First-principles data

At the rVV10 level, Zr₂TiS₆ in C2/m, No. 12 shows a bulk modulus of 40 GPa.
At the DFT-PBEsol level, a MgSc₄AgZn₂(112̄0) slab in R3̄m, No. 166 (7.2 Å thick) shows a surface energy σ of 1.33 J m-2.
At the DFT (r2SCAN) level, a Ta₂NbWC₃(112̄0) slab in R3m, No. 160 (7.7 Å thick) shows a surface energy σ of 3.31 J m-2.
At the DFT (r2SCAN) level, bismuth on the indium site in wolframite-type InVO₄ in P2/c, No. 13 (site fraction 1/4) shows a computed maximum bandgap in the neighbourhood of the Fermi energy of 1.461 eV and a computed energy gap between occupied and unoccupied states of 1.461 eV.
According to MACE-MPA-0 (machine-learned potential), a Ti₂Ta₂Zn(010) slab in Fmmm, No. 69 (6.5 Å thick) has a surface energy σ of 1.74 J m-2.
At the r2SCAN+rVV10 level, platinum on the iridium site in TaIrNiZn in I4̄m2, No. 119 (site fraction 1/8) shows an average DOS within approximately ±0.4 eV of the Fermi level of 0.569 states/eV per atom.
According to DFT-PBEsol, a neutral carbon interstitial in Ca₂La₂Ru in P4/mmm, No. 123 (30-atom supercell, elemental reference states) has a formation enthalpy of -0.12 eV.
At the DFT (r2SCAN) level, In₄Sn₃O₁₂ in P1, No. 1 shows an a of 6.197 Å, a unit-cell parameter b of 6.252 Å, a unit-cell parameter c of 6.284 Å, a crystallographic density Dx of 7.202 g/cm^3, a mean NN distance of 2.074 Å and an average nearest-neighbor distance around Sn (CN = 6) of 2.098 Å. In experiments on In4Sn3O12 (rhombohedral, R-3), the density is 7.303 g/cm³ (calculated from X-ray cell).
According to optPBE-vdW, a neutral oxygen interstitial in La₈SiBi₅ in I4̄, No. 82 (28-atom supercell, elemental reference states) (remark: doubtful: it includes the strain energy of another functional's geometry) has a formation enthalpy of -4.96 eV.
According to DFT (r2SCAN), a neutral vacant tungsten site in MnWO₄ in Cmcm, No. 63 (simulation box of 36 atoms) (remark: not the ground state) has a computed energy gap between occupied and unoccupied states of 0.343 eV.
According to MACE-MPA-0 (machine-learned potential), a neutral oxygen interstitial in LaZnAl in Pnma, No. 62 (24-atom supercell, elemental reference states) has a formation enthalpy of -4.50 eV.
According to PET-MAD-S 1.6+D3(BJ) (machine-learned potential), the (11-20) surface of Y2CF2 in P-3m1 (5.4 Å film) has a surface energy σ of 1.88 J m-2.
At the PET-OMat-S (machine-learned potential) level, a Cu₂FeAlO₄(101̄0) slab in P3̄m1, No. 164 (9.8 Å thick) shows a surface energy σ of 0.81 J m-2.
At the SOGGA level, an ordered Hf₀.₂Zr₀.₈Zn(110) slab in P4/mmm, No. 123 (4.6 Å thick) shows an average DOS within approximately ±0.2 eV of the Fermi level of 0.950 states/eV per atom.
At the HISS level, a Pd₇SnP₂(110) slab in Fmmm, No. 69 (4.0 Å thick) shows a computed energy gap of 0.00 eV.
According to hybrid DFT (HSE06), the (110) surface of MnFe2Ge in Fm-3m (4.0 Å film) has a magnetic moment of 2.49 μ_B/atom.